Calculated properties

Au2O3 [Fdd2], (010) surface, 12.8 Å film; HSE06@PBE; calculated energy gap 1.28 eV
cesium hexafluorogermanate [Fm-3m]; PBE+D3(BJ); calculated energy gap 6.02 eV
NaAgLi2H8N4 [C2]; HSE06 hybrid DFT; calculated energy gap 3.60 eV
(11-20) Cd2SSe surface [P3m1], film thickness 4.3 Å; DFT (PBE); calculated energy gap 2.24 eV